DFT results

Within r2SCAN+rVV10, the reaction O-H* + ZnMe2 → O-ZnMe* + CH4 (first ligand exchange) on hydroxylated m-HfO₂(-111) slab carrying 2.3 terminal OH and 2.3 bridging OH groups per square nanometre (1.31 nm² cell) (remark: the reference surface relaxed to a lower form) is found to have a d(Zn–O) of the new bond in the product of 1.94 Å.